Computed values

HISS run on 4H-SiC in P63mc, Ge on Si's site next to Mg on Si's site, on the hexagonal site of Si and the quasi-cubic site of Si, net spin 3 μB at charge +1 and 2 μB at charge 0 (remark: the pair isn't bound at some charges; such values missed their lab check) finished: E(q = +1, Req of q = 0) − E(q = +1, Req of q = +1) = 0.39 eV, S (q = +1, from the q = 0 geometry) = 6.2, effective phonon energy ħΩ in charge state +1, along the +1/0 configuration coordinate = 55 meV, E(q = 0, Req of q = +1) − E(q = 0, Req of q = 0) = 0.44 eV, S (q = 0, from the q = +1 geometry) = 6.3, effective phonon energy ħΩ in charge state 0, along the +1/0 configuration coordinate = 62 meV